BiIn<sub>2</sub>Te<sub>4</sub> (No. 87) was studied in r2SCAN+rVV10, with HSE06's ε∞, where its maximum zone-center phonon frequency with LO-TO splitting equals 193 cm-1 and its maximum refractive index n over all polarization directions equals 3.36. In experiments on WS2 (P63/mmc), the band gap is 1.35 eV (layer-type). Within HSE06, 2H-WS<sub>2</sub> (No. 194) is found to have a calculated E<sub>gap</sub> of 1.66 eV. Within HSE06, VS (No. 194) is found to have a calculated E<sub>gap</sub> of 2.63 eV. Within r2SCAN+rVV10, NbSeBr<sub>3</sub> (No. 13) is found to have an incompressibility of 17 GPa. TiPdSn (No. 186) (temperature: 300) was studied in r2SCAN, where its isotopically pure average lattice thermal conductivity at 300 K (r2SCAN, BTE) equals 8.48 W/(m·K), its τ<sub>4ph</sub>⁻¹/τ<sub>tot</sub>⁻¹ for heat-carrying modes (r2SCAN-BTE, T = 300 K) equals 5.7 % and its r2SCAN BTE mean free path Λ<sub>50</sub> at 50% thermal conductivity accumulation at 300 K equals 82.2 nm. NaMg<sub>5</sub>CdInO<sub>8</sub> (No. 71) was studied in r2SCANh, where its formation energy from the elements equals -2.40 eV/atom. Within r2SCAN, Co<sub>2</sub>Pt (No. 62) is found to have a formation energy from the elements of -0.08 eV/atom. Within r2SCAN with spin-orbit coupling, Sc<sub>2</sub>TeSe<sub>2</sub> (No. 71) is found to have a signed inversion gap at the r2SCAN level (positive if normal, negative if inverted) of 1.37 eV. Within r2SCAN, the (11-23) facet of ordered CdTe<sub>0.8</sub>S<sub>0.2</sub> (No. 160) is found to have a surface formation energy of 0.30 J m-2. Nb<sub>5</sub>ReNi<sub>2</sub>B<sub>6</sub> (No. 38) was studied in r2SCAN, where its formation energy from the elements equals -0.68 eV/atom. Nb<sub>3</sub>Ag (No. 65) (spin-orbit: if heavy) was studied in r2SCAN with the coupling to phonons, where its Sommerfeld coefficient γ (r2SCAN, SOC-corrected where applicable) equals 8.97 mJ/(mol K²). Within r2SCAN, SrAlSn (No. 44) is found to have a V/N of 28.8 Å³ per atom. Pb<sub>3</sub>Te<sub>2</sub>Se (No. 164) (temperature: 900, bands: hse06, carriers: electrons, doping: 19) was studied in phonons at Γ and the response to a field (r2SCAN+rVV10), where its static dielectric constant used in AMSET equals 248.9 and its effective polar optical phonon energy equals 16 meV. KIn<sub>4</sub>(PF<sub>6</sub>)<sub>4</sub>Br (No. 79) was studied in r2SCAN+rVV10, where its formation energy from the elements equals -2.62 eV/atom. MgTaV<sub>2</sub>O<sub>6</sub> (No. 1) was studied in r2SCAN+U, where its rigidity modulus equals 92 GPa and its elastic modulus (E) equals 238 GPa. CdGe<sub>6</sub>Te<sub>7</sub> (No. 160) was studied in r2SCAN+rVV10, where its crystallographic density D<sub>x</sub> equals 6.35 g/cc, its energy relative to competing phases equals 56 meV per atom and its crystal binding energy relative to isolated atoms equals 3.16 eV/atom. ordered YBr<sub>0.25</sub>Cl<sub>0.75</sub> (No. 156) was studied in r2SCAN+rVV10 (remark: the magnetic order is undecided), where its largest local moment equals 0.16 μ_B, its spontaneous magnetization equals 0.00 T and its ferromagnetic stabilization energy relative to the lowest competing magnetic order equals 0.0 meV per magnetic atom. Within linear response in r2SCAN, Nb<sub>4</sub>Be<sub>2</sub>C<sub>5</sub> (No. 164) is found to have a dimensionless e-ph coupling constant of 0.62. The (001) facet of ordered Ba<sub>0.5</sub>Sr<sub>0.5</sub>OsIrB<sub>2</sub> (No. 115) was studied in r2SCAN, where its surface formation energy equals 0.79 J m-2. 1T-GeTe2 (P-3m1) was studied in r2SCAN+D4, where its crystallographic density D<sub>x</sub> equals 6.35 g/cc, its energy relative to competing phases equals 135 meV per atom and its density of states at the Fermi level equals 0.61 per eV per atom. Within r2SCAN+rVV10, Nd<sub>2</sub>BiTe<sub>4</sub> (No. 74) is found to have a V/N of 36.4 Å³ per atom. NiO<sub>2</sub> (No. 62) was studied in r2SCAN, where its calculated smallest direct gap equals 0.83 eV. Experimentally, BaHf0.5Ti0.5O3 (alloy, amorphous) has an optical gap of 4.6 eV (film, direct allowed transition fit, spectroscopic ellipsometry). ordered BaHf<sub>0.5</sub>Ti<sub>0.5</sub>O<sub>3</sub> (No. 225) was studied in HSE06, where its calculated E<sub>gap</sub> equals 4.03 eV. YTaPt<sub>2</sub>Sn<sub>2</sub> (No. 122) was studied in r2SCAN, where its formation energy from the elements equals -0.92 eV/atom. TiZnCu₂Te₄ (P3₁, no. 144) was studied in HSE06, where its calculated E<sub>gap</sub> equals 1.94 eV. The (100) facet of NbMo<sub>6</sub>N<sub>4</sub> (No. 12) was studied in r2SCAN, where its surface formation energy equals 2.01 J m-2. Within r2SCAN, La4In2O9 (P21/c) is found to have a V/N of 17.6 Å³ per atom. Within r2SCAN, SrLa<sub>3</sub>Mn<sub>4</sub>Sn<sub>4</sub> (No. 6) is found to have a magnetic moment of 0.00 μ_B/atom. chalcopyrite BeSiN2 (I-42d) was studied in DD-RSH-CAM, where its calculated E<sub>gap</sub> equals 5.81 eV. Within r2SCAN, Sr<sub>3</sub>V<sub>2</sub>MoO<sub>9</sub> (No. 123) is found to have a largest local moment of 0.92 μ_B, a spontaneous magnetization of 0.00 T, a magnitude of the spin polarization at the Fermi level of 0.00 % and a ferromagnetic stabilization energy relative to the lowest competing magnetic order of -17 meV per magnetic atom. Within G0W0 from r2SCAN, A15 Mo<sub>3</sub>Ge is found to have a G0W0 electron lifetime at 2 eV of 9.3 fs, a single-shot GW inelastic MFP of excited electrons at 2 eV of 3.1 nm, a single-shot GW inelastic MFP of excited electrons at 5 eV of 0.8 nm, a quasihole lifetime at 2 eV from one-shot GW of 15.2 fs and an inelastic scattering length of holes at 2 eV in the G0W0 approximation of 4.3 nm. Ba<sub>2</sub>Sc<sub>2</sub>O<sub>5</sub> (No. 55) was studied in r2SCAN, where its static dielectric constant κ equals 17.7.